Computed values

Calculations on cubic MnPdZnGa (F-43m) with r²SCAN yield a wavelength (dip in reflectance) of 520 nm and a reflectance (dip in reflectance) of 35 %.
Calculations on orthorhombic Ca2ZnGa3 (Fmmm) with r²SCAN yield a wavelength (dip in reflectance) of 390 nm and a reflectance (dip in reflectance) of 40 %.
With r2SCAN+rVV10, we obtain for hexagonal ZrSb (P6_3/mmc) a wavelength (dip in reflectance) of 640 nm and a reflectance (dip in reflectance) of 41 %.
With r²SCAN, we obtain for hexagonal PdAgZn6 (P-6m2) a wavelength (dip in reflectance) of 550 nm and a reflectance (dip in reflectance) of 41 %.